According to r2SCAN meta-GGA, In₃Pt₂Sc₃ (No. 63) has a formation energy from the elements of -0.8 eV/atom.
According to r2SCAN meta-GGA, WTaCsO₆ (No. 46) has a formation energy from the elements of -2.7 eV/atom.
According to r2SCAN+rVV10, Ag₂GeS₃ (No. 36) has a formation energy from the elements of -0.3 eV/atom. When it is measured, the formation enthalpy is -198 kJ/mol (298 K, EMF).
According to r2SCAN meta-GGA, FeMn₅ (No. 65) has a formation energy from the elements of 0.0 eV/atom.
According to r2SCAN meta-GGA, Ta4H3Se2S6 (P-6m2) has a formation energy from the elements of -1.0 eV/atom.
According to r2SCAN meta-GGA, Ni₇P₄ (No. 187) has a formation energy from the elements of -0.4 eV/atom.
According to r2SCAN+rVV10, Zr5Sb3 (Pnma) has a formation energy from the elements of -0.8 eV/atom.
According to r2SCANh, Sr16AlRh7Ta8O48 (I4/m) has a formation energy from the elements of -2.9 eV/atom.
According to r2SCAN+rVV10, Ba3SnP3 (P21/c) has a formation energy from the elements of -1.1 eV/atom.
According to r2SCAN meta-GGA, Sc3ZnN (R-3c) has a formation energy from the elements of -1.1 eV/atom.
At the r2SCAN meta-GGA level, Al₃Fe₄Si (No. 123) (spin polarization neglected) shows a formation energy from the elements of -0.2 eV/atom.
According to r2SCAN meta-GGA, Re₂N (No. 194) has a formation energy from the elements of -0.1 eV/atom. Experiment gives Re2N (phase not stated) a formation enthalpy of 1 kcal/mol, or 0.0145 eV/atom (298 K).
At the r2SCANh level, Al₂₇Cu₉As₁₈Se₁₇S (No. 25) shows a formation energy from the elements of -0.7 eV/atom.
According to r2SCAN+rVV10, Ga₃₁OsSb₈As₂₄ (No. 8) has a formation energy from the elements of -0.3 eV/atom.
According to r2SCAN meta-GGA, InAl3P4 (P-43m) has a formation energy from the elements of -0.6 eV/atom.
At the r2SCAN meta-GGA level, ZrSc₂ (No. 12) shows a formation energy from the elements of 0.0 eV/atom.
At the r2SCAN meta-GGA level, Co3Al2B2 (Cmmm) (no spin) shows a formation energy from the elements of -0.3 eV/atom.
According to r2SCAN meta-GGA, AlCuPd₄ (No. 12) has a formation energy from the elements of -0.5 eV/atom.
According to r2SCAN+rVV10, Be₅Ti₄Zr (No. 123) has a formation energy from the elements of -0.1 eV/atom.
At the r2SCAN+D4 level, Nb₃SeS₃ (No. 176) shows a formation energy from the elements of -1.2 eV/atom.
At the r2SCAN meta-GGA level, Zr₃Sc₂Y₃N₈ (No. 166) shows a formation energy from the elements of -2.0 eV/atom.
At the r2SCAN+rVV10 level, TbLiCs₂Cl₆ (No. 225) shows a formation energy from the elements of -2.5 eV/atom.
At the HSE06 hybrid DFT level, NiGeTeO6 (P312) shows a formation energy from the elements of -1.3 eV/atom.
According to HSE06+D3, ZnIn2SnSb4 (I-42m) has a formation energy from the elements of -0.1 eV/atom.
According to r2SCAN meta-GGA, InTi₃O (No. 221) has a formation energy from the elements of -1.2 eV/atom.
At the r2SCAN meta-GGA level, olivine-type Mn₂SiS₄ shows a formation energy from the elements of -1.0 eV/atom.
At the r2SCAN meta-GGA level, CoPaAs (No. 156) shows a formation energy from the elements of -0.8 eV/atom.
According to r2SCAN+rVV10, eta2-AlCu (No. 12) has a formation energy from the elements of -0.2 eV/atom. Experiment gives AlCu (C2/m) a formation enthalpy of -0.212 eV/atom (298 K).
At the r2SCAN meta-GGA level, SmRh (Pm-3m) shows a formation energy from the elements of -0.8 eV/atom.
According to r2SCAN meta-GGA, Fe₃B₄ (No. 71) (spin polarization neglected) has a formation energy from the elements of 0.0 eV/atom.
According to r2SCAN meta-GGA, NaCuZrSe3 (Cmcm) has a formation energy from the elements of -1.2 eV/atom.
According to r2SCAN+rVV10, Cu₂CaP₂ (No. 139) has a formation energy from the elements of -0.7 eV/atom.